Compound	Space group	System	Functional	Remark	Result
BN	F-43m	Cu on B's site, charge -1, spin 1/2, about Cs symmetry, nucleus: N with 3 B at 1.49 to 1.51 Å and 1 Cu at 1.81 Å, 1.81 Å from the atom with the most spin	DD-PBE0 on HSE06 geometries	-	isotropic ¹⁴N hyperfine coupling a 7.63 MHz; axial ¹⁴N hyperfine coupling b (A∥ = a + 2b) 5.83 MHz; quadrupole coupling eQVzz/h of ¹⁴N -1.65 MHz; net spin on the atom (in its Voronoi cell) 0.090 electrons
TaTiN2	I4_1/amd	oxygen trapped by the nitrogen vacancy, O environment Ta_3Ti_3N_2	PBEsol on rescaled r²SCAN geometries	not checked against measurements; the real crystal is probably full of vacancies, unlike this ideal one	binding energy of interstitial O to the vacancy (positive if they attract, without zero-point energy) 5.14 eV; binding energy of interstitial O to the vacancy (positive if they attract, with zero-point energy from r2SCAN) 5.21 eV
stepped H-terminated 4H-SiC(000-1) surface with bilayer-high steps	-	reaction H(g) + H* → H2(g) (abstraction by a radical) at a surface Si atom at a step's edge, slab model with a 2.62 nm² lateral cell	HSE06-D3(BJ)//r²SCAN+rVV10	not checked against measurements	reaction energy (from the separated reactants to the adsorbed products, before desorption) -0.70 eV; desorption energy of the gaseous product 0.09 eV
gaseous MoO(NMe2)	-	name: (dimethylamido)oxomolybdenum	binary-encounter-Bethe (BEB) theory on G0W0 levels//ωB97X-D3(BJ)	not checked against measurements	total electron-impact ionization cross section at 50 eV 14.9 Å²; total electron-impact ionization cross section at 70 eV 15.7 Å²; total electron-impact ionization cross section at 100 eV 15.4 Å²; total electron-impact ionization cross section at 200 eV 12.4 Å²; total electron-impact ionization cross section at 500 eV 7.35 Å²; total electron-impact ionization cross section at 1000 eV 4.48 Å²
Ni at the coincidence interface of Rh(111) with TiN(001)	-	one solute atom per 1.00 nm², matched at 16:11 surface cells, rotated by 4.3°, TiN strained by 2.4% and -0.8%	RPBE	not checked against measurements; an idealized interface, with no sites tried inside the TiN	segregation energy from a substitutional site in bulk Rh (negative if bound) (most stable site) -0.16 eV
gaseous GaCl2(dmp)	-	name: dichloro(3-dimethylaminopropyl)gallium	G0W0@ωB97X-D3(BJ)//ωB97X-D3(BJ)	-	binding energy of occupied level 1 (counted from the highest, with levels of like energy grouped) 9.7 eV
amorphous In-Ga oxide (In:Ga = 2:1)	-	O atom (bonded to 1 In and 2 Ga; 3.09 Å from the defect) at an O vacancy (charge +2; the missing O was bonded to 1 In and 2 Ga; nearest metals Ga at 2.1 Å, In at 2.2 Å, Ga at 2.6 Å, Ga at 2.8 Å and In at 3.6 Å)	HSE06 on r²SCAN geometries	such values missed their lab check; a learned potential made the glass; includes a lasting rearrangement of the glass	quadrupole coupling C_Q of ¹⁷O 6.25 MHz
the reaction C2* → 2 C* on Mo/Si-terminated tetragonal MoSi2(110)	-	-	harmonic transition-state theory on rev-vdW-DF2	this method missed its lab check on barriers; a much lower path may exist	log10 of the forward rate constant in s⁻¹ (200 °C) -9.7; log10 of the forward rate constant in s⁻¹ (300 °C) -5.7; log10 of the forward rate constant in s⁻¹ (400 °C) -2.9; log10 of the backward rate constant in s⁻¹ (300 °C, per site at unit coverages) -8.6
Al8SbAs7	F-43m	interstitial Si, an ordered alloy, with the pure elements as reservoirs	r²SCAN with HSE06 band edges	a lower state may be missing; not checked against measurements	formation energy with Fermi level in mid gap 3.50 eV; most stable charge with Fermi level in mid gap 2 e
low-cristobalite SiO2(101) (single-silanol coverage: 4.9 nm⁻²)	-	band of the Si-O stretch of O bonded to Ge and Si (mixed with the bend of OH bonded to Ge; Ge-O stretch of O bonded to Ge and Si; 2 modes per cell) at the reacting site before the step Ge-O-H* + Hf(NMe2)4 → Ge-O-Hf(NMe2)3* + HNMe2 (earlier: GeCl4 binds at O-H and loses Cl as HCl, then H2O replaces the grafted group's Cl with OH, releasing HCl (three times)), computational cell 1.6 nm² in area	r²SCAN+rVV10	such values missed their lab check in r2SCAN+rVV10	harmonic wavenumber (intensity-weighted mean) 1123 cm-1; harmonic wavenumber with D in place of H 987 cm-1
Si-I	-	In at a substitutional site complexed with an interstitial Cr atom, lowest-energy configuration for each charge state	DFT-HSE06	-	relaxation volume (charge 0) 19.0 Å³; slope of the formation energy with tensile biaxial strain in the (001) plane (charge 0) -146 meV/%; slope of the formation energy with tensile strain under uniaxial stress along [110] (charge 0, minimum over orientations) -79 meV/%; slope of the formation energy with tensile strain under uniaxial stress along [110] (charge 0, maximum over orientations) -58 meV/%
amorphous phase of In-Ga-Zn-O with 3:2:1 cation stoichiometry	-	In atom (neighbours O at 2.05, 2.07, 2.14, 2.16 and 2.28 Å; nearest metal Ga at 2.85 Å; 2.43 Å from the defect) at an O vacancy (charge +2; the missing O was bonded to 4 In; nearest metals In at 2.4 Å, In at 2.4 Å, In at 2.6 Å, In at 2.7 Å and Ga at 3.3 Å)	DFT-r2SCAN	such values missed their lab check, which had only other elements; a learned potential made the glass; includes a lasting rearrangement of the glass	quadrupole coupling C_Q of ¹¹⁵In 262 MHz; field-gradient asymmetry η 0.74